Calculated properties

Within vdW-DF2, rhombohedral SbAs in R3m, rhombohedral is found to have a ΔE_f of 0.00 eV per atom.
orthorhombic IrS2 in Pnma, orthorhombic was studied in r2SCAN + SOC (remark: The undoped crystal's own electrons and holes change the coefficient by 10 μV/K or more up to 10¹⁸ per cm³ at 600 K and up to 10²⁰ at 900 K, and the second set's often at heavier doping and lower temperature too. Those values hang on the gap, and on giving electrons and holes the same relaxation time. r2SCAN usually makes a gap too narrow. HSE06 gives these bands a gap of 1.11 eV), where its Seebeck coefficient α at 300 K without doping equals 147 uV/K.
The 197Au Mössbauer spectrum of Ca4Pd3Au in Pmm2 was studied in DFT-r2SCAN, where its QS(Au) equals 2.18 mm/s, its Au-site V_zz equals 20.3 ×10²¹ V/m² and its Au quadrupolar asymmetry parameter η_Q equals 0.28.
Within r2SCAN+rVV10, monoclinic BaAu2GeSe2S2 in C2, monoclinic is found to have an Au-site V_zz of -42.5 ×10²¹ V/m² and an Au quadrupolar asymmetry parameter η_Q of 0.06.